Sn3Pd5Ba2 in Ibam by r²SCAN → electron occupation of the 5p subshell per barium atom 6.0, band center ε_5p − E_F of occupied Ba states -13.48 eV, electron occupation of the 4d subshell per palladium atom 9.5, band center ε_4d − E_F of occupied Pd states -2.84 eV, electron occupation of the 5s subshell per tin atom 1.5, band center ε_5s − E_F of occupied Sn states -7.52 eV
Co4Ti3Sc in P4/mmm by r²SCAN → real permittivity ε′ at 633 nm 13, ε_2 at 633 nm 20
Au4Pt2Ca in I4/mmm by r²SCAN → Ca 3d projected DOS at the Fermi level (states/eV per Ca atom) 0.18, Pt 5d projected DOS at the Fermi level (states/eV per Pt atom) 0.58, Au 5d projected DOS at the Fermi level (states/eV per Au atom) 0.11
SnNa in I4_1/acd by HSE → computed electronic band gap 0.7 eV
C20H28CoN4O12 in P-1 by r²SCAN+rVV10 → θ_CW -0.16 K
HgAg2GeSe3S in Cm by r²SCAN+rVV10 → m_e* along b 0.082 m0, CB effective mass m_e* at 16° from the a* direction 0.12 m0, electron effective mass along a direction 16° from [001] 0.17 m0
CuLa2S4 in P2_1/m by r²SCAN → ε_2^inter(0.5 eV) 0.00, ε_2^inter(0.75 eV) 0.01, ε_2^inter(1 eV) 0.18, ε_2^inter(1.25 eV) 0.69, ε_2^inter(1.5 eV) 1.0, ε_2^inter(2 eV) 1.5
Fe2MnHf3 in P4/mmm by r²SCAN → formation energy from the elements -0.1 eV per atom
Mg5SeS4 in I4/mmm by r²SCAN → volume per atom 18 A^3/atom
Ag2F5 in C2/m by r²SCAN → elastic tensor component C44 12.7 GPa, elastic tensor component C55 15.3 GPa, elastic tensor component C66 7.2 GPa, elastic tensor component C15 3.0 GPa, elastic tensor component C25 14.1 GPa, elastic tensor component C35 7.2 GPa
CuBaAs in P6_3/mmc by HSE → computed electronic band gap 0.2 eV
LaAuIn in Pnma by r²SCAN → total DOS at the Fermi energy calculated with SOC 0.76 per eV per atom